DFT results

r²SCAN+rVV10 run on brookite-type TiO2 in which hafnium replaces 6 of the titanium atoms in 8 formula units, one quasi-random cell, stress-free, space group Pc (remark: not checked against measurements; the brookite cell's phonons weren't tested) finished: mean hafnium–ligand distance = 2.072 Å, effective coordination number (ECN) of hafnium = 5.9, mean titanium–ligand distance = 1.965 Å, effective coordination number (ECN) of titanium = 5.8
r²SCAN + spin-orbit coupling run on Pt2Si3 [P6_3/mmc], relaxed using the r2SCAN functional finished: areal ballistic conductance for transport normal to the (0001) plane = 0.413 ×10¹⁵ S/m², areal ballistic conductance for transport normal to the (10-10) plane = 0.605 ×10¹⁵ S/m², areal ballistic conductance for transport normal to the (11-20) plane = 0.603 ×10¹⁵ S/m², areal ballistic conductance for transport normal to the (10-11) plane = 0.592 ×10¹⁵ S/m²
B3LYP-D4/C-PCM run on fourth transition state in the aqueous cleavage of the Si-O bond of SiF3-OAs(OH)2 (a cluster model of arsenic-doped oxide) by acid hydrolysis with H3O⁺, 3 further explicit waters, etchant at 1 mol/L, associative path; at this point: Si-O breaks finished: Si–O distance to the leaving group = 2.185 Å, unsigned wavenumber of the imaginary mode = 154 cm⁻¹
PBEsol run on 4H-SiC, diffusion of Si-site Sb via Si vacancies, path: the lowest for long-range travel within one plane, charge +1 (remark: a rival form or path lies close; the supercell may bias an open shell's anisotropy; not checked against measurements) finished: lowest eigenvalue of the saddle-point elastic dipole tensor relative to the orientation-averaged ground state (positive for lattice expansion) = 3.5 eV, intermediate principal value of the saddle-point elastic dipole tensor relative to the orientation-averaged ground state (positive = expansive) = 8.8 eV, largest principal value of the saddle-point elastic dipole tensor relative to the orientationally averaged ground-state dipole tensor (positive for lattice expansion) = 32.0 eV
PBEsol on r²SCAN+rVV10 geometries run on SrHfO3 with the perovskite structure, biaxially strained (001) film, ε = -2%, space group P21/m, pseudo-cubic frame with a ≤ b (remark: not checked against measurements) finished: average Born effective charge of Sr along the a axis = 2.44 e, average Born effective charge of Sr along the b axis = 2.48 e, site-averaged BEC of Sr along c = 2.62 e, average Born effective charge of Hf along the a axis = 5.78 e, average Born effective charge of Hf along the b axis = 5.76 e, site-averaged BEC of Hf along c = 5.61 e
r2SCAN run on NiAl [Pm-3m], free-standing 1.21 nm thick (110) film, 6 atomic layers, with 8.6 N atoms/nm² adsorbed in an ordered layer on the top face (remark: the adsorbed layer is unstable against desorbing as molecules) finished: Fermi-level DOS normalized per conductor atom = 0.484 states/(eV atom)
r²SCAN+rVV10//rev-vdW-DF2 run on reaction Ir(EtCp)(chd)* + O* → Ir(cyclo[C(CHCH3)CHCHCHCH])(chd)* + OH* on Ir(211), chd: 1,3-cyclohexadiene (remark: the same calculation in rev-vdW-DF2 missed its lab check) finished: ΔE‡ from the separately adsorbed reactants = 2.07 eV
r²SCAN+rVV10 run on wurtzite AlN co-doped with In (12.5% of cation sites) and La (12.5% of cation sites), fully relaxed, single Al36In6La6N48 SQS finished: average Bader charge of Al = 2.49 e, average Bader charge of La = 1.80 e, average Bader charge of In = 1.54 e, average Bader charge of N = -2.28 e